H* on Al/Co-terminated CoAl(110) with 6.6 AlCl* per nm², periodic surface cell of 0.91 square nanometres
functional: rev-vdW-DF2
net Bader charge on the adsorbate: -0.38 e
work function change on adsorption: -0.05 eV
highest harmonic wavenumber of the adsorbate: 1226 cm-1

bare (11-20) face of GaN, reaction C3H8(g) → CH(CH3)2* + H* (dissociative adsorption; CH(CH3)2 goes to the Ga atom and H to the N atom) at two bonded surface atoms (bare Ga and bare N), computational cell spanning 1.14 nm^2
functional: transition-state theory on RPBE//r2SCAN+rVV10
remark: r2SCAN+rVV10 missed its lab check on barriers; a lower path may exist
log10 of the rate of crossing the barrier in s⁻¹ (from the gas at 1 Torr, per free site, 700 °C): -7.8
log10 of the rate of crossing the barrier in s⁻¹ (from the gas at 1 Torr, per free site, 900 °C): -6.0
log10 of the rate of crossing the barrier in s⁻¹ (from the gas at 1 Torr, per free site, 1100 °C): -4.7

α-cristobalite SiO2(101) with 4.9 single silanols per nm², reaction O-AlMe2* + O3 → O-AlMe(OOOMe)* (oxidant's insertion; following O-H* + AlMe3 → O-AlMe2* + CH4; the grafted Al is bonded to one O and one OH of the surface), 1.63 nm² cell
functional: r2SCAN+rVV10
remark: not checked against measurements; the surface has already gained unpaired spins
adsorption energy before reaction (negative if bound): -0.91 eV

amorphous gallium-zinc oxide (1:2 Ga:Zn), O atom (bonded to 2 Ga and 1 Zn at 1.81 to 2.08 Å), non-defective cell, melt-quench realization 7
functional: LAK on r2SCAN geometries
remark: such values missed their lab check; a learned potential made the glass; the sign means little, as η is near 1
quadrupole coupling C_Q of ¹⁷O: -4.45 MHz

amorphous InGaZnO<sub>4</sub> cooled from the melt at 3 K/ps, O atom (of a hydroxyl; neighbours Ga at 2.03 Å (which has 5 O), In at 2.26 Å (6 O), Zn at 2.38 Å (5 O); H at 0.968 Å; 0.97 Å from the defect) at interstitial H (charge +1; as a hydroxyl; nearest metals Ga at 2.5 Å, Zn at 2.7 Å, Zn at 2.7 Å, In at 2.8 Å and Zn at 2.8 Å), broadening width 1 eV, energies corrected to reproduce the experimental peak in ZnO
functional: r2SCAN with half a core hole
remark: not checked against measurements; a learned potential made the glass
peak cross-section of the O K-edge absorption (1st of 4 peaks): 1.10 Mb
peak cross-section of the O K-edge absorption (2nd of 4 peaks): 1.10 Mb
peak cross-section of the O K-edge absorption (3rd of 4 peaks): 1.07 Mb
peak cross-section of the O K-edge absorption (4th of 4 peaks): 0.76 Mb

SiO2 on Si(001), Si dangling bond (backed by three Si, a centre of the Pb family) near the interface, 0.9 Å into the Si from interface 1, total charge -1, reaction: Si-H + H in a bond of the channel → bare Si + H2
functional: r2SCAN + harmonic transition-state theory
remark: one path at one site in one model; the bonds that change differ from those named; only H's modes are counted, with one too many at the saddle; no tunnelling; the same calculation in HSE06 missed its lab check
kinetic isotope effect on the reverse rate, hydrogen over deuterium (at 125 °C): 2.3
kinetic isotope effect on the reverse rate, hydrogen over deuterium (at 400 °C): 1.8

the reaction Mo((CH3)3CN)2(N(CH3)2)2* + H* → Mo((CH3)3CN)2(N(CH3)2)* + HN(CH3)2* on Si-terminated Mo5Si3(110)
functional: harmonic transition-state theory on RPBE//rev-vdW-DF2
remark: the saddle is only one stage's, and another may be higher; DFT didn't follow the whole path
log10 of the forward rate constant in s⁻¹ (200 °C, per site at unit coverages): -1.8
log10 of the forward rate constant in s⁻¹ (300 °C, per site at unit coverages): 0.8
log10 of the forward rate constant in s⁻¹ (400 °C, per site at unit coverages): 2.7
log10 of the backward rate constant in s⁻¹ (300 °C, per site at unit coverages): 3.6

zinc selenide (ZnSe), P<sub>Se</sub> defect, spin magnetic moments of 1 and 0 μB in charge states 0 and -1, respectively
functional: r2SCAN + one-dimensional multiphonon theory with HSE06 coupling
remark: depends on the cell's size; from an extrapolated curve; near or past the s-wave limit, so it only shows fast capture; such values missed their lab check badly, and real capture can be far faster
direct multiphonon capture cross-section at 300 K (hole capture at charge -1): 3.2e-13 cm²

theta-alumina, Ga<sub>Al</sub>–V<sub>Al</sub> pair, charge -2, spin 1/2, on the Al site with 4 O at a mean 1.77 Å and the Al site with 4 O at a mean 1.77 Å, about C1 symmetry, nucleus: O with 2 Al at 1.89 to 1.90 Å, with the most spin
functional: HSE
net p spin on the atom (in its PAW sphere): 0.712 electrons

amorphous In-Ga-Zn oxide (In:Ga:Zn = 1:2:1), O atom (bonded to 2 Ga and 1 Zn; 3.41 Å from the defect) at an O vacancy with one H 3.9 Å away (charge -1; as H on metal; the missing O was bonded to 1 In and 2 Ga; the metals nearest to the vacant site are In at 1.4 Å, Ga at 1.7 Å, Zn at 2.2 Å, Ga at 2.8 Å and Zn at 3.6 Å)
functional: r²SCAN
remark: such values missed their lab check; a learned potential made the glass; metals trap two of the electrons, and in HSE06 such forms are almost never as stable as charge +1
quadrupole coupling C_Q of ¹⁷O: 4.75 MHz
field-gradient asymmetry η: 0.73

A-lanthanum oxide, Ge<sub>La</sub>–V<sub>La</sub> pair, charge -1, spin 1/2, about C1 symmetry, nucleus: O with 4 La at 2.37 to 2.48 Å, 2.78 Å from the atom with the most spin
functional: PBEsol on HSE06 geometries
remark: this charge is never the stable one
isotropic ¹⁷O hyperfine coupling a: -6.70 MHz
axial ¹⁷O hyperfine coupling b (A∥ = a + 2b): -16.2 MHz
quadrupole coupling eQVzz/h of ¹⁷O: -1.97 MHz
net spin on the atom (in its Voronoi cell): 0.105 electrons

H_i near the interfaces of HfO<sub>2</sub> with a SiO<sub>2</sub> interlayer on Si(110), 3.4 Å into the Si from interface 1, the upper (110) face of Si against SiO2, bonded to 2 Si at charge +1, bonded to 1 Si at charge -1, Fermi level at the VBM of Si, against H2 molecules
functional: r²SCAN
remark: one site in one model; its depth differs with its charge; not checked against measurements
formation energy (charge -1): 2.21 eV

amorphous phase of In-Ga-Zn-O with 3:1:1 cation stoichiometry, In atom (bonded to 5 O; 3.49 Å from the defect) at an O vacancy with one H 3.9 Å away (charge -1; as H on metal; the missing O was bonded to 2 In and 1 Zn; the metals nearest to the vacant site are Ga at 1.1 Å, Zn at 1.8 Å, Zn at 2.0 Å, In at 3.3 Å and Zn at 3.4 Å)
functional: HSE06 on r2SCAN geometries
remark: such values missed their lab check, which had only other elements; a learned potential made the glass; it may ionize in a larger cell; metals trap two of the electrons, and in HSE06 such forms are almost never as stable as charge +1
quadrupole coupling C_Q of ¹¹⁵In: 149 MHz

OsSi (Pm-3m), free-standing 1.03 nm thick (100) film, 7 atomic layers, both faces Si-terminated
functional: PBEsol on rescaled r2SCAN geometries
remark: functionals differ widely on its moments
largest atomic magnetic moment: 0.00 μB

surface reaction Si<sub>3</sub>H<sub>8</sub>(ad) → SiH<sub>3</sub>SiH<sub>2</sub>SiH<sub>2</sub>(ad) + H(ad) on the Si termination of C54-TiSi<sub>2</sub>(111) in the presence of 8.8 preadsorbed Br atoms per nm², periodic surface cell of 1.36 square nanometres
functional: harmonic transition-state theory on rev-vdW-DF2
remark: this method missed its lab check on clean surfaces' barriers; the surface itself rearranges; the layer rearranges into a lower form than its reference; it may split as it lands; the layer has a lower arrangement that the search missed; counts from the reactant's rearranged layer; the top may be too high, as its layer is in a higher form than the reactant's; the search may have missed a lower arrangement of the layer; may include a further rebuilding of the surface; the layer is metastable
log10 of the forward rate constant in s⁻¹ (200 °C): -10.5
log10 of the forward rate constant in s⁻¹ (300 °C): -6.6
log10 of the forward rate constant in s⁻¹ (400 °C): -3.9

surface reaction Si<sub>3</sub>H<sub>8</sub>(a) → SiH<sub>3</sub>SiH<sub>2</sub>SiH<sub>2</sub>(a) + H(a) on the Si termination of HfSi(210) (unit cell axes b < c < a)
functional: rev-vdW-DF2
remark: this method missed its lab check
energy of the transition state relative to the gas-phase reactant: -2.28 eV

reaction Ir(C2H4)2(acac)(g) + 21/4 O2(g) → Ir(s) + 2 C2H4(g) + 4 CO2(g) + CO(g) + 7/2 H2O(g), acac: acetylacetonate
functional: RPBE//rev-vdW-DF2
remark: this method missed its lab check, putting depositions too far uphill
electronic reaction energy: -20.82 eV
reaction free energy with each gas at 1 bar (200 °C): -23.87 eV
reaction free energy with each gas at 1 bar (300 °C): -24.49 eV
reaction free energy with each gas at 1 bar (400 °C): -25.10 eV

clean (010) surface of β-Ga<sub>2</sub>O<sub>3</sub>, surface Ga atom (bonded to 3 O, and to Cl of the adsorbate; 0.1 Å below the adsorbate-free surface's top heavy atom; one of 2 alike) beside reacted MoO2Cl2 (split into ClMoO2 (on Ga and O) and Cl (on Ga)), adsorbate coverage of 0.73 per nm²
functional: r2SCAN ΔSCF on r2SCAN+rVV10 geometries
remark: its lab check passed, but had no case like this; the surface is metastable, as it has a lower form; its calibration, in a metal, may not carry over; other products may be lower
core-level Ga 2p3/2 binding energy (from the vacuum level of the adsorbate-free surface, calibrated to one measured line): 1123.75 eV

Cu(111) (clean surface), C atom (bonded to 3 H and C; 6.6 Å above the adsorbate-free surface's top heavy atom) of intact adsorbed Si(OEt)4, adsorbate coverage of 0.67 per nm²
functional: r2SCAN on r2SCAN+rVV10 geometries
remark: a charge-transfer final state, so the main line may lie higher
Bader charge of C (with the core hole, counting its charge): -1.17 e
adsorbate's gain of Bader electrons with the core hole (which overstates the charge transfer): 0.63

wet-etch step in which HCl in water breaks the Ge-Se bond of the GeSe cluster model GeH<sub>2</sub>(OH)-SeGeH<sub>3</sub>, 3 more explicit waters, c(etchant) = 1 mol/L, etchant preassembled, direct reaction with no adduct, alternative to the lowest route found
functional: ωB97M-V/SMD//B3LYP-D4
remark: this method missed its lab check; the vibrations don't confirm a saddle
Gibbs energy barrier at 25 °C (largest rise from the reactants or any minimum reached first): 57.5 kJ/mol

Pd diffusion along the Σ7 (21-30)[0001] symmetric tilt grain boundary in hcp Ru
functional: GGA-PBEsol
remark: the same calculation in r2SCAN missed its lab check; may depend on the cell's width
migration barrier of the Pd interstitial or interstitialcy (along [4-510]): 3.79 eV

missing O atom near the interface of amorphous La<sub>2</sub>O<sub>3</sub> with amorphous SiO<sub>2</sub>, 5.9 Å into the amorphous SiO2 from interface 1, total charge +1, reaction: Si-H-Si → Si-Si + H on a nearby anion
functional: HISS
remark: one path at one site in one model; the products have a lower arrangement; not checked against measurements
reverse barrier: 1.35 eV
reaction energy (final less initial state): 1.21 eV

clean rutile SnO<sub>2</sub>(110), C atom (in C5HF6O2; bonded to H and 2 C) of reacted hexafluoroacetylacetone (enol) (split into C5HF6O2 (on Sn) and H (on O)), adsorbate coverage of 0.78 per nm²
functional: PBEsol ΔSCF on r2SCAN+rVV10 geometries
remark: not checked against measurements; other products may be lower
core-level C 1s binding-energy shift (relative to C bonded to H and 2 C in gaseous Hhfac): -1.22 eV

individual Ag adatom at the Rh(111) B-step with triangular microfacets
functional: transition-state theory on r2SCAN+rVV10 with PBEsol's prefactor
remark: this method missed its lab check on barriers; the slab's magnetism may be an artefact; the prefactor is assumed, and may be tenfold off
rate per path of descending the step by exchange (25 °C): 0.037 s⁻¹
rate per path of descending the step by exchange (100 °C): 19 s⁻¹
rate per path of descending the step by exchange (250 °C): 25000 s⁻¹
rate per path of descending the step by exchange (400 °C): 1.3e+06 s⁻¹